compound  space group  system  functional  remark  result
Mg₄Zn₃CdTe₈  #5  -  r2SCAN  -  computed band gap 2.31 eV
Ag₂HgSiS₂Se₂  #42  -  HSE06  -  mean atomic volume 24.3 Å3/atom
C4H8N2O2Se  P-1  +1.5% uniaxial strain along [010]  LDA  doubtful  m_h* (harmonic average over directions) 3.801 m₀
HfZrTiSiS₈  #82  -  AM05  -  lowest Γ-point phonon frequency excluding acoustic modes (imaginary reported as negative) 57.91 cm-1